First-principles data

## gallium nitride, substitutional F on the N site paired with substitutional In on the Ga site, charge +2, Cs symmetry
RPBE at r2SCAN's lattice results
mean distance from F to 3 Ga neighbours (for the defect's F, 72-site cell, one k-point): 2.188 Å